Computed values

formula  symmetry  method  remark  result
Sr6PbFe4O10Br4Cl2  #115  r²SCAN+U  -  maximum local moment m_max 3.77 μB; magnetic polarization J 0.00 T; energy change from FM to the most stable non-FM ordering -295 meV per magnetic atom
Ho3Mn2Ni7  #166  r²SCAN  4f moments left out  maximum local moment m_max 3.47 μB; magnetic polarization J 0.00 T; magnitude of the spin polarisation of the Fermi-level density of states 0.00 %; energy change from FM to the most stable non-FM ordering -11 meV per magnetic atom